Simulation summary

| formula | space group | case | functional | remark | result |
|---|---|---|---|---|---|
| β-GaSe | - | Se-site Rh, 1 out of 16 | SevenNet-l3i5+D3(BJ) (machine-learned potential) | - | ΔE_sub 2.1 eV |
| Ca2CdAs2 | Cmc21 | (100) surface, 8.6 Å film | LDA | doubtful: it includes the strain energy of another functional's geometry | surface energy γ 1.0 J/m² |
| MgCdHg2S4 | I-42m | - | WC | doubtful | calculated band-gap energy 0.0 eV |
| CdPb₂S₃ | Immm | - | LDA | - | calculated largest eigenvalue gap in the neighborhood of the Fermi level 0.356 eV; calculated electronic gap between occupied and empty levels 0.356 eV |